Simulation summary

Compound; Method; Thermal ionisation energy of the first trapped electron [eV]; E_relax for the first trapped electron [eV]; Effective Hubbard U of the defect [eV]
fourfold vacancy beside Mg in HfO2 at Δμ(O) = −2 eV; DFT-HSE06; 1.68; 1.27; 0.417